Simulation summary

At the RPA@r²SCAN level, Cd2TeS (P-4m2) shows an excess enthalpy over a mechanical mixture of F-43m CdTe and F-43m CdS of 33.42 meV per atom.